TaNbTi2C3 [R3m] / DFT (r2SCAN) / ρ: 8.053 g/cm^3 / average nearest-neighbor distance: 2.137 Å / a-axis lattice constant: 3.110 Å / unit-cell edge length c: 29.96 Å / mean radius of the first coordination shell around the titanium site: 2.157 Å
PbSi4C [Imm2], -2.4% uniaxial strain along [010] / DFT (PBEsol) / mean density of states in a window of roughly ±0.2 eV centred on EF: 0.281 states/eV per atom / strain energy: 4.331 meV atom⁻¹ / σ (uniaxial, tension positive): -3.028 GPa